| Crystal | Space group | Method | Result |
|---|---|---|---|
| triclinic MoNi$_{2}$O$_{6}$ | No. 1 | r²SCAN+U | computed least direct gap 0.80 eV |
| Be3N2 | Pmma | r2SCAN | net moment 0.00 μB/atom |